First-principles data

Task: estimate the PBEsol result for a Ni_{Pt} center (13-fold site) in AlMg5Pt6 (Immm) (1/12 substitution).
Answer: density of states within about 0.4 eV of the Fermi level 0.242 states/eV per atom

Task: estimate the LDA result for I substituting for Se (next to 3 Cu and 1 Hf) in Cu2HfSe2Te (P-1) (1 in 8).
Answer: calculated gap between filled and empty levels 0.000 eV

Q: What does HSE06 give for Na2LiAu3C6 (R32) (remark: doubtful: it includes the strain energy of another functional's geometry)?
A: The energy of mixing from LiAuC2 and NaAuC2 in the P-6m2 structure is 3.745 meV/atom.

Q: What does PBEsol give for a (110) slab of FePd4 (I4/m) (film thickness 12.9 Å)?
A: The work function is 4.73 eV.

Q: What does PBEsol give for Nb2Pt5Rh5 (C2/m)?
A: The bulk modulus is 282 GPa.

Q: What does PBEsol give for a neutral V_{As} center (next to 3 Al and 1 In) in Al5As6In (C2) (48 atoms/cell)?
A: The calculated widest gap near the Fermi level is 0.781 eV and the calculated gap between filled and empty levels is 0.000 eV.

Q: What does PBEsol give for the (100) surface of Zr2AuAg (I4/mmm) (8.5 Å film)?
A: The work function is 3.80 eV.

Task: estimate the LDA (VWN) result for the (001) surface of Ta2WC3 (I4/mmm) (19.8 Å film) (remark: doubtful: it includes the strain energy of another functional's geometry).
Answer: surface energy 1.72 J/m2

Q: What does PBEsol give for B2Ce2Pt5Rh (I4/mmm)?
A: The volume is 16.0 Å³/atom.

Task: estimate the r²SCAN+SOC result for a neutral Cu_{Al} center (next to 7 Al, 3 Cu and 2 Mo) in Al8CuMoTa (Cm) (33-atom cell, chemical potentials of the pure elements).
Answer: formation energy 0.42 eV

Q: What does r²SCAN give for Te substituting for Al in ScAlO3 perovskite (Pnma) (1 in 8)?
A: The calculated widest gap near the Fermi level is 1.669 eV and the calculated gap between filled and empty levels is 0.908 eV.

Q: What does DD-RSH-CAM give for a Nb_{W} center in CaN4Sr2W (Pmn2_1) (1/4 substitution)?
A: The calculated widest gap near the Fermi level is 1.884 eV, the calculated gap between filled and empty levels is 1.827 eV, the net spin moment of the cell is 1 μB and the largest spin moment on one atom is 0.555 μB.

Task: estimate the WC result for a neutral Pd_{Mg} center in MgPdSi2Sr (I-4m2) (25 atoms/cell).
Answer: density of states within about 0.4 eV of the Fermi level 0.405 states/eV per atom

Task: estimate the MS0 result for AuCr4InS8 (F-43m).
Answer: largest spin moment on one atom 2.956 μB

Q: What does LDA give for S2SeTaTe5Ti3 (Pm) (remark: doubtful: it includes the strain energy of another functional's geometry)?
A: The formation energy is -0.84 eV/atom.

Q: What does vdW-DF2 give for a (311) slab of L12 Pt3Sn (Pm-3m) (film thickness 4.8 Å)?
A: The density of states within about 0.2 eV of the Fermi level is 0.698 states/eV per atom.